Calculated properties

- amorphous oxide with a metal composition of In:Ga:Zn = 2:1:2, O atom (bonded to 2 In and 2 Ga; 3.59 Å from the defect) at interstitial H (charge -1; as H on metal; nearest metals Ga at 1.7 Å, Ga at 1.8 Å, In at 2.7 Å, Zn at 3.0 Å and Ga at 3.3 Å): HSE06 on r2SCAN geometries (remark: such values missed their lab check; a learned potential made the glass; usually not the lowest form at this charge; the sign means little, as η is near 1) quadrupole coupling C_Q of ¹⁷O 2.01 MHz
- bare α-Al2O3(0001), F atom (bonded to W, and to Al of the surface; F-W 2.09 Å, F-surface Al 1.80 Å) of intact adsorbed WF6, coverage 0.73 per nm²: PBEsol ΔSCF on r2SCAN+rVV10 geometries (remark: its lab check passed, but had no case like this; partly dissociated, with a bond stretched by over 18%; at best metastable, as a reacted form is lower; a bond of the surface opens) core-level F 1s binding energy (from the vacuum level of the adsorbate-free surface, calibrated to one measured line) 691.58 eV